DFT results

compound & symmetry & case & theory & energy relative to the unstrained cell [meV/atom] & mean in-plane stress, positive in tension [GPa] \\
\hline
TiWO5 & Pmc2_1, No. 26 & (001) in-plane biaxial strain of +2%, no out-of-plane cell relaxation & PBE & 1.580 & 1.020 \\
CdZn3O4 & P3m1, No. 156 & -1.5% equibiaxial strain in (0001) & PBE & 3.267 & -2.630 \\